Simulation summary

We ran rev-vdW-DF2//r2SCAN+rVV10 on the reaction O-Hf(C5H5)(NMe2)2* + O3 → O-Hf(NMe2)2(C5H5O3)* (oxidant's insertion; following O-H* + HfCp(NMe2)3 → O-Hf(C5H5)(NMe2)2* + HNMe2; the grafted Hf is bonded to one O of the surface) on α-cristobalite SiO₂(101) surface with a single-silanol density of 4.9 nm⁻² (1.63 nm² surface cell) (remark: not checked against measurements; a lower path may exist; a spin crossing wasn't calculated; an electron probably moves on adsorption; its electronic state is in doubt; one determinant describes ozone poorly; the surface has already gained unpaired spins) and found that its barrier height referenced to the adsorbed state is 0.38 eV.

When the reaction Si3H8(g) + H* → Si2H5* + SiH4(g) (exchange with a surface group; the molecule's Si atom gives one of its own H atoms to the leaving group, and takes the surface's) at a surface Si atom that is rebonded to a step on Si(001)-(2×1)-H surface with SB steps (rebonded) (4.73 nm² surface cell) is calculated with RPBE//r2SCAN+rVV10 (remark: not checked against measurements), the barrier height referenced to the adsorbed state is 1.81 eV, the apparent activation energy (TS relative to the separated reactants) is 2.08 eV, the reverse activation barrier measured from the adsorbed final state is 1.88 eV and the overall reaction barrier, maximum energy rise from any state to a subsequent state, including product desorption is 2.08 eV.